Calculated properties

We ran PBEsol on Si: silicon with 2 Si added, in charge state +2, structure d2ffb7 and found that its energy from the start is 0.16 eV.